{"formula": "Sc6ZnSb2", "sg": "P-62m, no. 189", "case": "neutral antisite zinc on the antimony sublattice (Zn_Sb), 27-atom cell, μi = μi(pure element)", "xc": "DFT-HSE06", "remark": "doubtful: it includes the strain energy of another functional's geometry", "E_f [eV]": 2.48}
{"formula": "AuAg2In", "sg": "P4/mmm", "case": "neutral Ne interstitial, 32-atom cell, from the pure elements", "xc": "r²SCAN+D3(BJ)", "remark": "doubtful: it includes the strain energy of another functional's geometry", "E_f [eV]": 3.43}
{"formula": "Zr3Pd3NiAs4", "sg": "Pm, no. 6", "case": "neutral antisite nickel on the zirconium sublattice (Ni_Zr) (next to 5 As, 1 Ni and 4 Pd), 33-atom cell, μi = μi(pure element)", "xc": "DFT-HSE06", "remark": "doubtful: it includes the strain energy of another functional's geometry", "E_f [eV]": 3.57}
{"formula": "CaAuAgIn", "sg": "F-43m, no. 216", "case": "neutral indium vacancy (V_In), 32-atom cell, μi = μi(pure element)", "xc": "optPBE-vdW", "remark": "doubtful: it includes the strain energy of another functional's geometry", "E_f [eV]": 1.25}
{"formula": "Pb6STe5", "sg": "P-1, no. 2", "case": "neutral interstitial copper atom (Cu_i), 24-atom cell, μi = μi(pure element)", "xc": "PET-MAD-S 1.6 (machine-learned potential)", "E_f [eV]": 1.10}
{"formula": "W3MoS4Se2Te2", "sg": "P3m1, no. 156", "case": "neutral antisite molybdenum on the selenium sublattice (Mo_Se) (site 2 of 2), 36-atom cell, μi = μi(pure element)", "xc": "rVV10", "E_f [eV]": 4.56}
{"formula": "MoPd6Zn", "sg": "P4/mmm, no. 123", "case": "neutral antisite zinc on the palladium sublattice (Zn_Pd) (next to 4 Mo and 8 Pd), 32-atom cell, μi = μi(pure element)", "xc": "PET-OMat-S (machine-learned potential)", "E_f [eV]": -0.10}
{"formula": "HfSnS2Te2", "sg": "P3m1", "case": "neutral Te-on-S antisite (next to 3 Hf), 24-atom cell, from the pure elements", "xc": "MACE-MPA-0 (machine-learned potential)", "remark": "doubtful: it includes the strain energy of another functional's geometry", "E_f [eV]": 1.32}
{"formula": "TiPtSe3Te", "sg": "P3m1, no. 156", "case": "neutral antisite selenium on the tellurium sublattice (Se_Te), 24-atom cell, μi = μi(pure element)", "xc": "rVV10", "E_f [eV]": -0.21}
{"formula": "Y2RuNi3Ga4", "sg": "P-4m2", "case": "neutral Ni vacancy (4-fold site), 30-atom cell, from the pure elements", "xc": "DFT-PBEsol", "E_f [eV]": 1.49}
{"formula": "MgTiTa2O8", "sg": "C2, no. 5", "case": "neutral tantalum vacancy (V_Ta) (8-fold site), 48-atom cell, μi = μi(pure element)", "xc": "DFT-HSE06", "remark": "doubtful: two programs disagree under PBEsol", "E_f [eV]": 18.00}
{"formula": "CsCuZnSe2", "sg": "Cmme, no. 67", "case": "neutral copper interstitial (Cu_i), 30-atom cell, μi = μi(pure element)", "xc": "DFT-PBEsol", "E_f [eV]": 1.28}
{"formula": "In3GaN2As2", "sg": "Cm, no. 8", "case": "neutral indium vacancy (V_In) (next to 1 N), 48-atom cell, μi = μi(pure element)", "xc": "PBEsol+D3(BJ)", "remark": "doubtful: it includes the strain energy of another functional's geometry", "E_f [eV]": 2.56}
{"formula": "TaWMo2N4", "sg": "C2, no. 5", "case": "neutral antisite tantalum on the molybdenum sublattice (Ta_Mo) (site 2 of 2), 24-atom cell, μi = μi(pure element)", "xc": "mBEEF", "remark": "doubtful: it includes the strain energy of another functional's geometry", "E_f [eV]": -1.87}
{"formula": "YSiTe3", "case": "neutral yttrium vacancy (V_Y) in a sheet, 40-atom cell, μi = μi(pure element)", "xc": "DFT (LDA)", "remark": "doubtful: it includes the strain energy of another functional's geometry", "E_f [eV]": 6.72}
{"formula": "Rh3Sn7", "sg": "Im-3m, no. 229", "case": "neutral tin vacancy (V_Sn) (4-fold site), supercell of 40 atoms, under rhodium-rich conditions", "xc": "SevenNet-l3i5 (machine-learned potential)", "E_f [eV]": 0.34}
{"formula": "Ga3AlP2As2", "sg": "Amm2, no. 38", "case": "neutral interstitial oxygen atom (O_i), 32-atom cell, μi = μi(pure element)", "xc": "DFT (LDA)", "remark": "doubtful: it includes the strain energy of another functional's geometry", "E_f [eV]": -2.58}
{"formula": "SnGe3Se8", "sg": "C2, no. 5", "case": "neutral germanium vacancy (V_Ge) (site 1 of 2), 36-atom cell, μi = μi(pure element)", "xc": "DFT-HSE06", "E_f [eV]": 2.93}
{"formula": "K8Na3Tl13", "sg": "R-3m", "case": "neutral Tl vacancy (next to 5 K, 1 Na and 6 Tl), 24-atom cell, from the pure elements", "xc": "DFT-HSE06", "remark": "doubtful: it includes the strain energy of another functional's geometry", "E_f [eV]": 1.00}
{"formula": "In3Ga5P5As3", "sg": "Pmm2, no. 25", "case": "neutral phosphorus vacancy (V_P) (site 1 of 5), 32-atom cell, μi = μi(pure element)", "xc": "DFT (LDA)", "remark": "doubtful: it includes the strain energy of another functional's geometry", "E_f [eV]": 2.84}
{"formula": "Mg2CrCo3S8", "sg": "R-3m, no. 166", "case": "neutral magnesium vacancy (V_Mg), 28-atom cell, μi = μi(pure element)", "xc": "DFT-PBEsol", "remark": "not the ground state", "E_f [eV]": 3.00}
{"formula": "X2-Sc2SiO5", "case": "neutral interstitial helium atom (He_i), 32-atom cell, μi = μi(pure element)", "xc": "LAK", "remark": "doubtful: it includes the strain energy of another functional's geometry", "E_f [eV]": 0.72}
{"formula": "Pb3SnS4", "sg": "Pm", "case": "neutral Sn interstitial, 32-atom cell, from the pure elements", "xc": "PET-MAD-S 1.6 (machine-learned potential)", "remark": "doubtful: it includes the strain energy of another functional's geometry", "E_f [eV]": 1.99}
{"formula": "Ti4NbNi3Ge4", "sg": "Pm, no. 6", "case": "neutral antisite nickel on the titanium sublattice (Ni_Ti) (next to 5 Ge), 24-atom cell, μi = μi(pure element)", "xc": "DFT-r2SCAN", "E_f [eV]": 1.76}